Calculated properties

Mg2Be2TeSe3 [R3m]; PET-OMat-S (machine-learned potential); E_form: -0.8 eV/atom
CdZn2O3 [Cm], +2.25% shear strain between [100] and [010]; PET-OMAD-S (machine-learned potential); total energy per atom referenced to zero strain: 0.529 meV per atom; shearing stress: 0.578 GPa
ZrSnS3Se [P3m1]; LDA; calculated electronic band gap: 0.3 eV
Se [P3121], +2% biaxial strain in the (0001) plane, other dimensions held; PBE+D3(BJ) (remark: doubtful); one-third of the trace of the high-frequency dielectric tensor: 18.16; isotropically averaged refractive index n(λ → ∞): 4.262 [lab value: unstrained Se (P3121): electronic permittivity 8 (in the basal plane, 298 K, crystalline), refractive index 3 (at 589 nm, in the basal plane, 298 K)]
Ge4STeSe2 [Pm], -1.5% biaxial strain in (001), no Poisson relaxation; rVV10; avg. NN distance rNN: 2.581 Å; shortest center-to-vertex distance in the Te coordination polyhedron: 2.764 Å; maximum first-shell Te–neighbour separation r_max: 2.871 Å
K5LiSe3 [P-62m], under 3 GPa; PBE; change in cell volume: -16.36 %
Sn2Si [Imma], [010] axis strained uniaxially by +0.5%; SCAN; mean density of states in a window of roughly ±0.2 eV centred on EF: 0.068 states/eV per atom
GaAl2PAs2 [P3m1], -1.5% uniaxial strain along [0001]; PBE; calculated electronic band gap: 1.3 eV
Ti3MoSi4 [Pm], [010] axis strained uniaxially by +2%; PBE; mean density of states in a window of roughly ±0.2 eV centred on EF: 0.665 states/eV per atom; total energy per atom referenced to zero strain: 3.024 meV per atom; applied uniaxial stress (σ > 0 for tension): 3.119 GPa
YInN2 [P3m1]; PW91; conduction-band effective mass: 0.18 m_e
Al4TeSeP2 [Fmm2], at 1.5 GPa; PBEsol; mean density of states in a window of roughly ±0.2 eV centred on EF: 0.319 states/eV per atom
In2Ga2SeTe3 [Fmm2]; PBE; calculated electronic band gap: 0.0 eV